DFT results

* Sc6As4SeS in C2: WC (remark: doubtful: it includes the strain energy of another functional's geometry) formation energy from the elements -1.66 eV/atom